First-principles data

- elementary step CH2NC(CH3)NC* + * → CHNC(CH3)NC* + H* on Ru(10-15): optB88-vdW//rev-vdW-DF2 (remark: the same calculation in rev-vdW-DF2 missed its lab check) forward barrier E_a,fwd, referenced to the adsorbed reactant 0.70 eV